Computed values

Calculations on hexagonal VP(10-10) grown on cubic SrS(100) with r2SCAN+rVV10 (remark: this method failed a lab check: work of separation) yield a W<sub>sep</sub> of 0.442 J m⁻².
Calculations on orthorhombic RbO(011) grown on hexagonal CdSe(10-10) with r2SCAN+rVV10 with HSE06 band edges yield a barrier height for holes going from RbO to CdSe of 1.14 eV and a barrier height for electrons going from CdSe to RbO of 3.18 eV.
Calculations on LiCa<sub>2</sub>YHf<sub>3</sub>ZrO<sub>12</sub>(001) surface (space group P4<sub>1</sub>) with r2SCAN (remark: may be polar) yield an E<sub>surf</sub> of 1.60 J m⁻².
With r2SCAN+rVV10, we obtain for Pnma YFeO3(100) on F-43m ZnS(110) a W<sub>sep</sub> of 1.19 J m⁻², a shortest interfacial contact distance of 2.00 Å and an interfacial dipole shift of -1.20 eV.
With r2SCAN+rVV10 with HSE06 band edges, we obtain for orthorhombic Ag<sub>3</sub>PSe<sub>4</sub>(010) grown on monoclinic Zn<sub>3</sub>Mo<sub>2</sub>O<sub>9</sub>(001) a barrier height for holes going from Ag<sub>3</sub>PSe<sub>4</sub> to Zn<sub>3</sub>Mo<sub>2</sub>O<sub>9</sub> of 1.82 eV and a barrier height for electrons going from Zn<sub>3</sub>Mo<sub>2</sub>O<sub>9</sub> to Ag<sub>3</sub>PSe<sub>4</sub> of -1.25 eV.
With r2SCAN+rVV10 with HSE06 band edges, we obtain for Fd-3m ZnAl2O4(100) on Fd-3m ZnCr2O4(100) a barrier height for holes going from ZnAl<sub>2</sub>O<sub>4</sub> to ZnCr<sub>2</sub>O<sub>4</sub> of -1.15 eV and a barrier height for electrons going from ZnCr<sub>2</sub>O<sub>4</sub> to ZnAl<sub>2</sub>O<sub>4</sub> of 0.629 eV.
With r2SCAN+rVV10, we obtain for fluorite CaF<sub>2</sub>(110) grown on trigonal SiO<sub>2</sub>(10-10) a shortest interfacial contact distance of 1.60 Å.
With r2SCAN+rVV10 with HSE06 band edges, we obtain for orthorhombic ZrPtGe(100) on a cubic CaO(100) substrate (remark: this method failed a lab check: a barrier's change between two metals on one substrate) a barrier height Φ<sub>Bn</sub> of 0.723 eV and a barrier height Φ<sub>Bp</sub> of 4.59 eV.
With r2SCAN+rVV10, we obtain for Ti<sub>5</sub>Zn<sub>2</sub>GaN<sub>2</sub> (space group P-6m2) (partner: Cu(111)) a r2SCAN+rVV10 work of adhesion W<sub>ad</sub> with Cu(111) of 3.80 J m⁻² and a r2SCAN+rVV10 wetting ratio with Cu(111) of 1.02.
Calculations on B2 VTc(100) grown on TiO<sub>2</sub>(100) [P4<sub>2</sub>/mnm] with r2SCAN+rVV10 (remark: this method failed a lab check: work of separation) yield a W<sub>sep</sub> of 2.74 J m⁻².
Calculations on Fd-3m TiW(110) [bcc (110)] on P42/mnm ZnF2(100) with r2SCAN+rVV10 yield a shortest interfacial contact distance of 2.00 Å and an interfacial dipole shift of -0.956 eV.
Calculations on cubic SiGe(110) grown on cubic GaSb(110) with r2SCAN+rVV10 with HSE06 band edges yield a barrier height for holes going from SiGe to GaSb of 0.204 eV and a barrier height for electrons going from GaSb to SiGe of 0.598 eV.
With r2SCAN+rVV10, we obtain for monolayer MoO<sub>3</sub> stacked on monolayer SnS<sub>2</sub> an interlayer binding energy of 8.59 meV/Å^2, a vdW gap width of 3.04 Å and a dipole-induced potential step at the interface of -0.0859 eV.
Calculations on Fm-3m LiBr(100) on Cm InGa3N4(010) [wurtzite (11-20)] with r2SCAN+rVV10 with HSE06 band edges yield a barrier height for holes going from LiBr to InGa<sub>3</sub>N<sub>4</sub> of -1.41 eV and a barrier height for electrons going from InGa<sub>3</sub>N<sub>4</sub> to LiBr of 2.53 eV.
Calculations on antifluorite Mg<sub>2</sub>Si(110) grown on cubic Si(110), coincidence cell 3 with r2SCAN+rVV10 with HSE06 band edges yield a barrier height for holes going from Mg<sub>2</sub>Si to Si of 0.169 eV and a barrier height for electrons going from Si to Mg<sub>2</sub>Si of -0.410 eV. In the lab, Mg2Si on Si shows a Schottky barrier for electrons of 0.52 eV (n-type, annealed contact).
Calculations on TlCuTiTe<sub>3</sub>(100) surface (space group P2<sub>1</sub>/m) with r2SCAN yield a valence band maximum below the vacuum level of 3.76 eV.